Simulation summary

CuAl (space group P-6m2) | optB88-vdW (remark: without LO-TO splitting) | ω_max(Γ) 284 1/cm
sodium rhodium oxide (NaRhO₂) (space group R3̄m, #166) | DFT (PBEsol) | calculated band-gap energy 0.00 eV